Calculated properties

HSE06-D3(BJ)//r2SCAN+rVV10 predicts that the reaction NiCl2(PMe3)* + 2 H* (on O) → Ni vacancy holding 2 H + NiCl2(PMe3)(g) at a top Ni atom (originally bonded to 5 O) on bare NiO(100) (1.38 nm² cell) (remark: not checked against measurements; a structure isn't fully relaxed; another spin state is close in energy) has a desorption energy of the etch product of 3.44 eV.